Within PBEsol ΔSCF on r²SCAN+rVV10 geometries, a surface O atom (bonded to H and Hf, and to Al of the adsorbate; level with the adsorbate-free surface's top heavy atom) beside the adsorbed product of the step O-H* + AlMe2(OiPr) → O-AlMe(OiPr)* + CH4 on (-111)-oriented monoclinic HfO2 with a hydroxylated surface holding 2.3 terminal OH, 2.3 bridged OH and 2.3 H2O per square nanometre (surface coverage 0.76 nm⁻²) (remark: its lab check passed, but had no case like this; the product may have lower forms) is found to have a core-level O 1s binding energy (from the vacuum level of the adsorbate-free surface, calibrated to one measured line) of 537.02 eV and a core-level O 1s binding-energy shift (relative to the substrate's own line) of 2.13 eV.
Within PBEsol ΔSCF on r²SCAN+rVV10 geometries, an O atom (in C4FeO4; bonded to C; 2.7 Å above the adsorbate-free surface's top heavy atom; one of 2 alike) of the adsorbed product of the step Fe(CO)5 → Fe(CO)4* + CO on hydroxylated α-Al2O3(0001), with 15.3 bridging OH per nm² (coverage 0.73 per nm²) (remark: its lab check passed, but had no case like this; the product may have lower forms; less sure, as electrons probably drifted into a level that the hole pulls down) is found to have a core-level O 1s binding energy (from the vacuum level of the adsorbate-free surface, calibrated to one measured line) of 537.90 eV and a core-level O 1s binding-energy shift (relative to the substrate's own line) of 3.56 eV.
Within HSE06 ΔSCF on r²SCAN+rVV10 geometries, a surface O atom (bonded to Si, and to Al of the adsorbate; 1.5 Å below the adsorbate-free surface's top heavy atom) beside reacted AlCl3 (split into AlCl2 (on O) and CH3Cl (with CH3 from the slab, with no bond to the surface)) on (101) surface of α-cristobalite SiO2 with OCH3 at a coverage of 4.9 nm⁻² (surface coverage 0.61 nm⁻²) (remark: its lab check passed, but had no case like this; other products may be lower) is found to have a core-level O 1s binding energy (from the vacuum level of the adsorbate-free surface, calibrated to one measured line) of 535.93 eV and a core-level O 1s binding-energy shift (relative to the substrate's own line) of -0.87 eV.
Within PBEsol ΔSCF on r²SCAN+rVV10 geometries, a surface O atom (bonded to O and 3 La; 1.4 Å below the adsorbate-free surface's top heavy atom) beside reacted F2 (split into 2 × F (on La)) on bare hexagonal La2O3(0001) surface (surface coverage 0.83 nm⁻²) (remark: its lab check passed, but had no case like this; other products may be lower; a little less sure, as it converged slowly) is found to have a core-level O 1s binding energy (from the vacuum level of the adsorbate-free surface, calibrated to one measured line) of 536.39 eV.
A surface O atom (bonded to H and 2 Ti; 0.9 Å below the adsorbate-free surface's top heavy atom) beside reacted MeSO3H (split into CH3O3S (on Ti) and H (on O)) on hydroxylated (001) surface of anatase TiO2 with 4.7 terminal OH groups per nm² (surface coverage 0.78 nm⁻²) was studied in PBEsol ΔSCF on r²SCAN+rVV10 geometries (remark: its lab check passed, but had no case like this; the real surface's full reconstruction is left out; other products may be lower), where its core-level O 1s binding energy (from the vacuum level of the adsorbate-free surface, calibrated to one measured line) equals 536.90 eV and its core-level O 1s binding-energy shift (relative to the substrate's own line) equals 1.21 eV.
Within PBEsol ΔSCF on r²SCAN+rVV10 geometries, an O atom (bonded to C) of intact adsorbed CO on pristine GaN (10-10) facet (surface coverage 1.01 nm⁻²) (remark: its lab check passed, but had no case like this) is found to have a core-level O 1s binding energy (from the vacuum level of the adsorbate-free surface, calibrated to one measured line) of 536.09 eV.
A surface O atom (bonded to H and In, and to Al of the adsorbate; 0.3 Å above the adsorbate-free surface's top heavy atom) beside the adsorbed product of the step O-AlEt2* + H2O → O-AlEt(OH)* + C2H6 (earlier: AlEt3 monomer binds at O-H and loses Et as C2H6) on amorphous InGaZnO4 surface with OH at an areal density of 6.9 nm⁻² (surface coverage 0.86 nm⁻²) was studied in HSE06 ΔSCF on r²SCAN+rVV10 geometries (remark: its lab check passed, but had no case like this; one small patch, and a learned potential made the glass; the surface is metastable, as it has a lower form; the product may have lower forms), where its core-level O 1s binding energy (from the vacuum level of the adsorbate-free surface, calibrated to one measured line) equals 536.93 eV and its core-level O 1s binding-energy shift (relative to the substrate's own line) equals 2.40 eV.
Within r²SCAN ΔSCF on r²SCAN+rVV10 geometries, an O atom (in C9H21O3Ti; bonded to C and Ti) of the adsorbed product of the step O-H* + Ti(OiPr)4 → O-Ti(OiPr)3* + iPrOH on surface-hydroxylated bixbyite-structured In2O3(111) bearing 3.4 bridge-bonded OH per nm² (surface coverage 0.56 nm⁻²) (remark: its lab check passed, but had no case like this; the product may have lower forms) is found to have a core-level O 1s binding energy (from the vacuum level of the adsorbate-free surface, calibrated to one measured line) of 536.10 eV, a core-level O 1s binding-energy shift (relative to the substrate's own line) of 2.23 eV, an initial-state part of the O 1s shift (relative to the substrate's own line) of 1.26 eV and a final-state (screening) part of the O 1s shift (relative to the substrate's own line) of 0.97 eV.